{"compound": "cubic Sc2ZnAl", "space_group": "Fm-3m", "method": "PBEsol", "density of states within about 0.2 eV of the Fermi level [states/eV per atom]": 0.628, "mean Fermi velocity [10⁵ m/s]": 3.380, "Drude plasma energy (mean over directions) [eV]": 3.361, "resistivity times mean free path, ρλ (mean over directions) [10⁻¹⁶ Ω m²]": 16.59}
{"compound": "orthorhombic SrAuZn", "space_group": "Imma", "method": "PBEsol", "density of states within about 0.2 eV of the Fermi level [states/eV per atom]": 0.603, "Drude plasma energy (mean over directions) [eV]": 5.439, "resistivity times mean free path, ρλ (mean over directions) [10⁻¹⁶ Ω m²]": 11.23}
{"compound": "orthorhombic RuRhPtAl3", "space_group": "Amm2", "system": "ε_biax = +1.5% in the (001) plane", "method": "TM", "density of states within about 0.2 eV of the Fermi level [states/eV per atom]": 0.229}
{"compound": "rhombohedral AgTlSe2", "space_group": "R-3m", "method": "PBEsol", "density of states within about 0.2 eV of the Fermi level [states/eV per atom]": 0.639, "mean Fermi velocity [10⁵ m/s]": 5.582, "shear modulus (Hill average) [GPa]": 21.74, "Young's modulus (Hill average) [GPa]": 58.83, "elastic constant C11 [GPa]": 94.20, "elastic constant C12 [GPa]": 53.31}
{"compound": "PtCu", "space_group": "Pm-3m", "method": "r2SCAN", "density of states within about 0.2 eV of the Fermi level [states/eV per atom]": 1.207, "mean Fermi velocity [10⁵ m/s]": 3.035}
{"compound": "Z phase (NbCrN)", "method": "HISS", "density of states within about 0.2 eV of the Fermi level [states/eV per atom]": 0.276}
{"compound": "Pb2CuAuO4", "space_group": "P4/mmm", "system": "on the lattice of Ba2CuAuO4", "method": "PBEsol", "density of states within about 0.2 eV of the Fermi level [states/eV per atom]": 0.513}
{"compound": "NiAs-type TiAs", "space_group": "P63/mmc", "method": "WC", "density of states within about 0.2 eV of the Fermi level [states/eV per atom]": 0.808, "mean Fermi velocity [10⁵ m/s]": 2.946}
{"compound": "CrB-type NbB", "space_group": "Cmcm", "method": "MS-B86bl", "density of states within about 0.2 eV of the Fermi level [states/eV per atom]": 0.234, "mean Fermi velocity [10⁵ m/s]": 6.003}
{"compound": "orthorhombic Ta2NbHfN4", "space_group": "Pmm2", "method": "r2SCAN", "density of states within about 0.2 eV of the Fermi level [states/eV per atom]": 0.416}
{"compound": "orthorhombic ordered SrRu2Si1.5Ge0.5", "space_group": "Amm2", "system": "P = 5 GPa", "method": "PBEsol", "density of states within about 0.2 eV of the Fermi level [states/eV per atom]": 0.393}
{"compound": "tetragonal CaAgZnSi2", "space_group": "I-4m2", "method": "HSE06", "density of states within about 0.2 eV of the Fermi level [states/eV per atom]": 0.152, "shear modulus (Hill average) [GPa]": 49.67, "Young's modulus (Hill average) [GPa]": 122.8, "elastic constant C11 [GPa]": 138.8, "elastic constant C12 [GPa]": 37.00, "elastic constant C13 [GPa]": 48.39}
{"compound": "LaNiCuGa", "space_group": "R3m", "system": "-3% uniaxial strain along [1-100]", "method": "r2SCAN+rVV10", "density of states within about 0.2 eV of the Fermi level [states/eV per atom]": 0.689, "mean Fermi velocity [10⁵ m/s]": 4.059, "energy relative to the unstrained cell [meV/atom]": 6.564, "uniaxial stress, positive in tension [GPa]": -3.823}
{"compound": "shandite-type Ni3In2Se2", "system": "P = 8 GPa", "method": "PBEsol", "density of states within about 0.2 eV of the Fermi level [states/eV per atom]": 0.482}
{"compound": "hexagonal TiSe", "space_group": "P63/mmc", "system": "uniaxial strain ε = +1% along [0001]", "method": "HSE06", "density of states within about 0.2 eV of the Fermi level [states/eV per atom]": 0.336, "mean Fermi velocity [10⁵ m/s]": 3.146, "energy relative to the unstrained cell [meV/atom]": 1.047, "uniaxial stress, positive in tension [GPa]": 2.255}
{"compound": "orthorhombic AlBNP", "space_group": "Pmm2", "system": "uniaxial strain ε = +2.4% along [001]", "method": "optB86b-vdW", "density of states within about 0.2 eV of the Fermi level [states/eV per atom]": 0.180, "mean Fermi velocity [10⁵ m/s]": 7.824}